Calculated properties

aqueous-phase [Zn(C2H4NO2)3]−, distorted octahedral, singlet, ligand bound by 3 amine N and 3 carboxyl O; ligand, in any protonation state: glycinate / B3LYP-D4/C-PCM with no outer waters / shortest bond length from Zn to the ligand's amine N: 2.149 Å / longest bond length from Zn to the ligand's amine N: 2.169 Å / shortest bond length from Zn to the ligand's carboxyl O: 2.159 Å / longest bond length from Zn to the ligand's carboxyl O: 2.168 Å